{"formula": "Ga3ZnON3", "sg": "P1", "case": "(100) facet", "xc": "r2SCAN", "surface energy [J/m²]": 1.65}
{"formula": "Co3WN4", "sg": "I-42m", "xc": "r2SCAN", "volume [Å³ per atom]": 11.2}
{"formula": "AlFe5Si4", "sg": "P4/mmm", "case": "C_i defect", "xc": "r2SCAN", "binding energy of one added C atom [eV]": -2.47, "volume that one added C atom takes up [Å³]": 8.7, "change of the cell's net moment with one C atom added [μB]": 0.00}
{"formula": "AlSbO4", "sg": "P-42_1m", "case": "(110) facet", "xc": "r²SCAN+rVV10", "ionization potential [eV]": 7.96}
{"formula": "Zr16CuBr31", "sg": "R3m", "xc": "r²SCAN+rVV10", "formation energy [eV per atom]": -1.43}
{"formula": "LiSr15(O2)16", "sg": "Cm", "case": "(22-1) surface", "xc": "r2SCAN", "remark": "perhaps lowered by a distortion", "surface energy [J/m²]": 0.57}
{"formula": "Ru2Ca2BaO7", "sg": "P4_2/mnm", "case": "(001) facet", "xc": "r2SCAN", "adsorption energy of whole H2O in r2SCAN [eV]": -1.15}
{"formula": "Ta5N6", "sg": "P63/mcm", "case": "(10-12) surface", "xc": "r2SCAN", "surface energy [J/m²]": 2.11}
{"formula": "Mo4CdS8", "sg": "P6_3/mmc", "xc": "r2SCAN", "formation energy [eV per atom]": -0.82}
{"formula": "Tl2Se3", "sg": "R-3m", "xc": "r²SCAN+rVV10", "density [g/cm³]": 8.30, "energy above competing phases [meV/atom]": 116, "cohesive energy [eV/atom]": 2.74, "states at Fermi level [per eV per atom]": 0.21}
{"formula": "RhTlGeSeS3", "sg": "R-3", "xc": "HSE06", "calculated least direct gap [eV]": 1.66, "calculated band gap with spin-orbit coupling [eV]": 1.49}
{"formula": "PtTc3", "sg": "P6_3/mmc", "case": "slab: large", "xc": "r2SCAN", "adsorption energy of N less that of O by r2SCAN [eV]": 0.05}